First-principles data

At the HSE06-D3(BJ)//r2SCAN+rVV10 level, the reaction O-Mn(iPr-amd)* + NH3 → O-Mn(NH2)* + HiPr-amd (co-reactant's ligand exchange; following O-H* + Mn(iPr-amd)2 → O-Mn(iPr-amd)* + HiPr-amd; the grafted Mn is bonded to one O and one OH of the surface; iPr-amd = N,N'-diisopropylacetamidinato) on hydroxylated α-cristobalite SiO2(101) with 4.9 single silanols per nm² (1.63 nm² cell) (remark: r2SCAN+rVV10 missed its lab check on barriers; a barrierless path may exist) shows an activation energy with respect to the adsorbed reactant of 0.95 eV, a ΔE‡ measured from the infinitely separated reactants of 0.09 eV and a barrier for the back reaction of the adsorbed products of 0.04 eV.